Simulation summary

an SnS-type monolayer of SnS, at -1% biaxial strain, relaxed from a polar start by r2SCAN+rVV10 (remark: not checked against measurements) → minimum Sn–S distance for 5-fold coordinated Sn 2.57 Å, longest Sn-S distance for 5-coordinate Sn 3.25 Å